Crystal & Space group & Functional & Transverse speed of sound in a polycrystal [km/s] & Elastic Debye temperature [K] \\
\hline
Y₄Zr₄Pb₃Sb (yttrium zirconium lead antimonide) & I4mm & PET-MAD-S 1.6 (machine-learned potential) & 2.192 & 242.6 \\